Fe₄Si₃Ti [P4/mmm, tetragonal], Ge_Si center (site 3 of 3), 1 in every 12 substituted | GGA-PBEsol | density of states within about 0.4 eV of the Fermi level 0.416 states/eV per atom